Task: estimate the r²SCAN+rVV10 result for Cs2GaNbSe5 (C2).
Answer: net moment 0.00 μB/atom

Q: What does HSE06 (on a learned potential's structures, which DFT didn't relax again where its forces were small, with any size correction from that potential's own relaxations, and in HSE06's lattice) give for Ni3(PO4)2 (Cmce) (ion: Cu, by: interstitial, directions: 1) (remark: here with no correction for the supercell's size)?
A: The migration barrier for interstitial Cu along the easiest path, by HSE06 is 1.61 eV.

Q: What does r2SCAN give for FeCo2Ni2 (Cmmm, no. 65)?
A: The net moment is 1.60 μB/atom.

Task: estimate the r2SCAN result for Ir19Al18Si24 (I4/mmm, no. 139).
Answer: volume 15.1 Å³/atom

Q: What does r²SCAN+rVV10 give for BiHf7Si7O27(BO3)(O2) (Pm, no. 6)?
A: The density is 6.86 g/cm³, the energy above competing phases is 112 meV/atom and the cohesive energy is 6.93 eV/atom.

Task: estimate the r²SCAN+rVV10 result for diselenium hexasulfide (Fddd, no. 70).
Answer: computed band gap 1.95 eV

Q: What does HSE06 give for La2ZnO4 (I4/mmm, no. 139)?
A: The computed band gap is 1.94 eV.

Task: estimate the a search for surface states (r²SCAN+rVV10) result for Mg2ZnTe3 (Imm2) (remark: may differ on a face or cut of like energy).
Answer: computed part of the gap that surface states fill 0.01 eV, computed reach of filled surface states into the gap 0.01 eV and computed reach of empty surface states into the gap 0.00 eV

Q: What does r2SCAN give for Mg7Zn4RuF24 (Pmmm)?
A: The net moment is 0.00 μB/atom.

Task: estimate the r2SCAN result for Ta11O2 (P1, no. 1).
Answer: net moment 0.00 μB/atom

Task: estimate the r2SCAN result for Hf3Cd2N2 (R-3m, no. 166).
Answer: bulk modulus 140 GPa

Q: What does the study of adsorption in HSE06 (starting from r²SCAN's structures) give for the (101) facet of BiCuCl4 (I4_1/a, no. 88) (slab: large)?
A: The adsorption energy of CO by HSE06 is -0.62 eV.